Calculated properties

DFT (r2SCAN) predicts that half-Heusler TiIrAs (space group F-43m) (-1% biaxial strain in the (001) plane) has a computed band gap of 1.15 eV. r²SCAN+SOC gives TiIrGeSi (space group P4mm) a density of states within about 0.2 eV of the Fermi level of 0.528 states/eV per atom and a mean Fermi velocity of 3.790 10⁵ m/s. hybrid DFT (HSE06) gives MgPbSeS (space group P1) a volume of 26.6 Å³/atom. DFT (PBEsol) gives HfTa3CN3 (space group Amm2) a volume of 10.9 Å³/atom.